Simulation summary

B3LYP-D4/C-PCM with no outer waters predicts that [Ba(C₆H₄O₂)(OH)(H₂O)₆]− in water (distorted capped square antiprismatic, singlet, ligand bound by 2 phenolic O; ligand, in any protonation state: catecholate) has a shortest bond length from Ba to the ligand's phenolic O of 2.704 Å, a longest bond length from Ba to the ligand's phenolic O of 2.863 Å, a bond length from Ba to hydroxide of 2.699 Å, a shortest bond length from Ba to water of 2.826 Å and a longest bond length from Ba to water of 3.031 Å.